DFT results

Zn2SSe in R3m, (11-20) surface, 7.8 Å film / RPBE / surface energy γ 0.32 J/m^2
FeB-type ZrSi (010), 7.5 Å thick layer / PW91 (remark: doubtful: it includes the strain energy of another functional's geometry) / surface energy γ 1.78 J/m^2